{"formula": "orthorhombic Tl2CuCdBr5", "sg": "Cmc2_1", "xc": "r2SCAN+rVV10", "mean Bader charge on thallium atoms [e]": 0.69, "mean Bader charge on copper atoms [e]": 0.52, "mean Bader charge on cadmium atoms [e]": 1.08, "mean Bader charge on bromine atoms [e]": -0.59}
{"formula": "BaLaAl4", "sg": "F-43m", "xc": "r2SCAN", "mean Bader charge on barium atoms [e]": 0.90, "mean Bader charge on lanthanum atoms [e]": 1.15, "mean Bader charge on aluminum atoms [e]": -0.51}
{"formula": "orthorhombic CuNiMnO4", "sg": "Imma", "xc": "r2SCAN+U", "mean Bader charge on copper atoms [e]": 1.19, "mean Bader charge on nickel atoms [e]": 1.34, "mean Bader charge on manganese atoms [e]": 2.00, "mean Bader charge on oxygen atoms [e]": -1.13}
{"formula": "KNaLiBr3", "sg": "P21/m", "xc": "r2SCAN+rVV10", "mean Bader charge on potassium atoms [e]": 0.85, "mean Bader charge on sodium atoms [e]": 0.87, "mean Bader charge on lithium atoms [e]": 0.89, "mean Bader charge on bromine atoms [e]": -0.87}
{"formula": "InS", "sg": "P-6m2", "xc": "r2SCAN+rVV10", "mean Bader charge on indium atoms [e]": 0.89, "mean Bader charge on sulfur atoms [e]": -0.89}
{"formula": "YMg2Pt9", "sg": "R-3m", "xc": "r2SCAN", "mean Bader charge on yttrium atoms [e]": 1.95, "mean Bader charge on magnesium atoms [e]": 1.67, "mean Bader charge on platinum atoms [e]": -0.59}
{"formula": "monoclinic RbNaAgP", "sg": "P2_1/m", "xc": "r2SCAN+rVV10", "mean Bader charge on rubidium atoms [e]": 0.73, "mean Bader charge on sodium atoms [e]": 0.81, "mean Bader charge on silver atoms [e]": -0.21, "mean Bader charge on phosphorus atoms [e]": -1.33}
{"formula": "orthorhombic Co2CuGe2", "sg": "Pmma", "xc": "r2SCAN", "mean Bader charge on cobalt atoms [e]": -0.10, "mean Bader charge on copper atoms [e]": 0.01, "mean Bader charge on germanium atoms [e]": 0.09}
{"formula": "tetragonal AgTeOF3", "sg": "P4_2/n", "xc": "r2SCAN", "mean Bader charge on silver atoms [e]": 0.81, "mean Bader charge on tellurium atoms [e]": 2.61, "mean Bader charge on oxygen atoms [e]": -1.18, "mean Bader charge on fluorine atoms [e]": -0.75}
{"formula": "tetragonal Rb2KTaSe4", "sg": "I-42m", "xc": "r2SCAN+rVV10", "mean Bader charge on rubidium atoms [e]": 0.81, "mean Bader charge on potassium atoms [e]": 0.82, "mean Bader charge on tantalum atoms [e]": 1.86, "mean Bader charge on selenium atoms [e]": -1.07}
{"formula": "cubic neodymium aluminate", "xc": "r2SCAN", "mean Bader charge on neodymium atoms [e]": 2.22, "mean Bader charge on aluminum atoms [e]": 2.60, "mean Bader charge on oxygen atoms [e]": -1.61}
{"formula": "orthorhombic TiAgZn6", "sg": "Amm2", "xc": "r2SCAN", "mean Bader charge on titanium atoms [e]": 1.22, "mean Bader charge on silver atoms [e]": -0.30, "mean Bader charge on zinc atoms [e]": -0.15}
{"formula": "rhombohedral Mn3Ni4Zn", "sg": "R-3m", "xc": "r2SCAN", "mean Bader charge on manganese atoms [e]": 0.60, "mean Bader charge on nickel atoms [e]": -0.49, "mean Bader charge on zinc atoms [e]": 0.16}
{"formula": "Sr4Cu2Zn3", "sg": "C2/m", "xc": "r2SCAN", "mean Bader charge on strontium atoms [e]": 1.05, "mean Bader charge on copper atoms [e]": -0.85, "mean Bader charge on zinc atoms [e]": -0.83}
{"formula": "orthorhombic LaZn3In", "sg": "Cmme", "xc": "r2SCAN", "mean Bader charge on lanthanum atoms [e]": 1.48, "mean Bader charge on zinc atoms [e]": -0.37, "mean Bader charge on indium atoms [e]": -0.36}
{"formula": "CaLaP", "sg": "I4/mmm", "xc": "r2SCAN+rVV10", "mean Bader charge on calcium atoms [e]": 1.14, "mean Bader charge on lanthanum atoms [e]": 1.15, "mean Bader charge on phosphorus atoms [e]": -2.02}